| compound | method | average Bader charge on Cu [e] | average Bader charge on Au [e] |
|---|---|---|---|
| chemically disordered fcc Cu0.917Au0.083 | DFT (r2SCAN) | 0.05 | -0.54 |